DFT results

With r2SCAN+rVV10, we obtain for CsSn<sub>9</sub>Se<sub>18</sub> (P-3m1, #164) a theoretical density of 4.34 g/cm³, an E<sub>compound</sub> − E<sub>competing</sub> phases of 38 meV atom⁻¹, a cohesive energy E<sub>c</sub> of 3.36 eV per atom and a DOS at the Fermi level of 0.22 per eV per atom.
Calculations on V<sub>2</sub>O<sub>5</sub> (divanadium pentoxide) (P-4m2, #115) with r²SCAN yield a theoretical density of 3.43 g/cm³, an E<sub>compound</sub> − E<sub>competing</sub> phases of 14 meV atom⁻¹ and a cohesive energy E<sub>c</sub> of 5.83 eV per atom. In experiments on V2O5 (orthorhombic, Pmmn), the cohesive energy is 3802 kJ/mol, or 5.629 eV per atom (atomization energy at 0 K). In experiments on V2O5 (shcherbinaite, Pmmn), the density is 3.36 g/cm³ (synthetic).
Calculations on Ti<sub>18</sub>N<sub>11</sub> (P3, #143) (nonmagnetic calculation) with r²SCAN yield a theoretical density of 5.05 g/cm³, a cohesive energy E<sub>c</sub> of 6.27 eV per atom and a DOS at the Fermi level of 0.474 per eV per atom.
With r²SCAN, we obtain for Zn<sub>3</sub>BN<sub>3</sub> (P6<sub>3</sub>/mmc, #194) a theoretical density of 5.08 g/cm³, an E<sub>compound</sub> − E<sub>competing</sub> phases of 77 meV atom⁻¹ and a cohesive energy E<sub>c</sub> of 3.91 eV per atom.
Calculations on AgZn2GaO4 (I-42m) with r²SCAN yield a theoretical density of 6.12 g/cm³, an E<sub>compound</sub> − E<sub>competing</sub> phases of 81 meV atom⁻¹ and a cohesive energy E<sub>c</sub> of 3.92 eV per atom.
Calculations on GdZn<sub>6</sub>Sn<sub>5</sub>Sb<sub>2</sub>As<sub>9</sub>S (P1, #1) with r2SCANh yield a theoretical density of 5.48 g/cm³ and an E<sub>compound</sub> − E<sub>competing</sub> phases of 101 meV atom⁻¹.
With r²SCAN, we obtain for NaTaO2 (P63/mmc) a theoretical density of 9.05 g/cm³, an E<sub>compound</sub> − E<sub>competing</sub> phases of 17 meV atom⁻¹ and a cohesive energy E<sub>c</sub> of 6.12 eV per atom.
Calculations on BaSe2 (Pa-3) with r2SCAN+rVV10 yield a theoretical density of 4.41 g/cm³, an E<sub>compound</sub> − E<sub>competing</sub> phases of 152 meV atom⁻¹ and a cohesive energy E<sub>c</sub> of 4.02 eV per atom. As measured, BaSe2 (ThC2 type, C2/c) has a density of 4.94 g/cm³ (X-ray diffraction).
With r²SCAN, we obtain for Ag<sub>2</sub>CuAsS<sub>4</sub> (I-4, #82) a theoretical density of 4.77 g/cm³, an E<sub>compound</sub> − E<sub>competing</sub> phases of 13 meV atom⁻¹ and a cohesive energy E<sub>c</sub> of 3.23 eV per atom.
Calculations on SmTiO<sub>2</sub>N (Pc, #7) with r²SCAN yield a theoretical density of 6.86 g/cm³.
With r²SCAN, we obtain for Na<sub>5</sub>SiP<sub>3</sub> (P2<sub>1</sub>/c, #14) a theoretical density of 2.09 g/cm³, an E<sub>compound</sub> − E<sub>competing</sub> phases of -48 meV atom⁻¹ and a cohesive energy E<sub>c</sub> of 2.79 eV per atom.
Calculations on Mg<sub>2</sub>Sb<sub>4</sub>SiBr<sub>8</sub> (P3m1, #156) with r2SCAN+rVV10 yield a theoretical density of 4.12 g/cm³ and a cohesive energy E<sub>c</sub> of 3.03 eV per atom.